Computed values

molecular O2 at an interstitial site in a-In-Ga-O (In:Ga atomic ratio 3:1), at a site beside a void where it rests at charge 0 as a triplet O2 molecule, with O bonded to In at 2.57 Å, and O bonded to In at 2.47 Å
functional: DFT-HSE06
remark: a learned potential made the glass; not checked against measurements, and a related check on crystals missed; one site in one model
(2−/0) CTL below the CBM: 0.63 eV
(−/0) CTL below the CBM: 0.75 eV
(2−/−) CTL below the CBM: 0.51 eV